First-principles data

ordered Al$_{0.5}$Ga$_{0.5}$BAs$_2$ [No. 111] by MACE-MPA-0 (machine-learned potential) → heat of formation -0.01 eV/atom